DFT results

[r2SCAN+rVV10] SrSn₃ (Pm3̄m): ΔE_f = -0.42 eV/atom
[r2SCAN] Au2InSn2 (P63mc): ΔE_f = -0.17 eV/atom
[r2SCAN+U] Li₅Co₃O₈ (C2/m): ΔE_f = -1.67 eV/atom
[r2SCAN+U+rVV10] MnMoTeBr₃ (Pm): ΔE_f = -0.82 eV/atom